Crystal & Space group & Method & Result & observed \\
\hline
C2 N1 V6 & P$\bar{3}$1m & r²SCAN+rVV10 & density ρ 6.00 g/cc; cohesive energy per atom 6.30 eV atom⁻¹; D(E$_F$) 0.552 per eV per atom & - \\
Mg2ZrIr2 & P41212 & DFT-r2SCAN & density ρ 10.05 g/cc; cohesive energy per atom 5.06 eV atom⁻¹; D(E$_F$) 0.493 per eV per atom & - \\
O4 Y2 & P$\bar{3}$m1 & DFT-r2SCAN & density ρ 4.91 g/cc; cohesive energy per atom 6.37 eV atom⁻¹ & - \\
NaSi2N3 & P31 & DFT-r2SCAN & density ρ 3.20 g/cc; E$_{hull}$ (compound itself excluded from the hull) 36 meV per atom; cohesive energy per atom 5.31 eV atom⁻¹ & - \\
O3 Te1 & P6$_3$22 & r²SCAN+rVV10 & density ρ 6.72 g/cc; E$_{hull}$ (compound itself excluded from the hull) 68 meV per atom; cohesive energy per atom 3.71 eV atom⁻¹ & O3 Te1 (α): density 5.07 g/cm³ \\
tantalum beryllium germanide Ta$_2$Be$_3$Ge & P6$_3$/mmc & DFT-r2SCAN & density ρ 10.45 g/cc; E$_{hull}$ (compound itself excluded from the hull) -14 meV per atom; cohesive energy per atom 5.54 eV atom⁻¹; D(E$_F$) 0.21 per eV per atom & - \\
Mg4 Na1 Os2 Rh18 Y13 Zr2 & P4/mmm & DFT-r2SCAN & density ρ 8.25 g/cc; E$_{hull}$ (compound itself excluded from the hull) 107 meV per atom; cohesive energy per atom 5.35 eV atom⁻¹; D(E$_F$) 0.33 per eV per atom & - \\
orthorhombic LaGaO$_3$ & - & DFT-r2SCAN & density ρ 7.21 g/cc; E$_{hull}$ (compound itself excluded from the hull) -16 meV per atom; cohesive energy per atom 6.02 eV atom⁻¹ & density 7.208 g/cm³ (perovskite, from unit-cell volume) \\
YCuIn intermetallic & P$\bar{6}$2m & DFT-r2SCAN & density ρ 7.07 g/cc; E$_{hull}$ (compound itself excluded from the hull) -37 meV per atom; cohesive energy per atom 3.97 eV atom⁻¹; D(E$_F$) 0.37 per eV per atom & - \\
Ca1 Cd1 O6 Ti1 Zr1 & P4$_2$ & DFT-r2SCAN & density ρ 5.38 g/cc; cohesive energy per atom 6.12 eV atom⁻¹ & - \\
tantalum molybdenum nickel boride Ta$_3$MoNi$_2$B$_4$ & Cm & DFT-r2SCAN & density ρ 12.30 g/cc; E$_{hull}$ (compound itself excluded from the hull) 17 meV per atom; cohesive energy per atom 7.04 eV atom⁻¹; D(E$_F$) 0.40 per eV per atom & - \\
delta-MoN & P63mc & DFT-r2SCAN & density ρ 9.09 g/cc; cohesive energy per atom 5.72 eV atom⁻¹; D(E$_F$) 0.34 per eV per atom & MoN (hexagonal): density 9.18 g/cm³ (theoretical (full) density) \\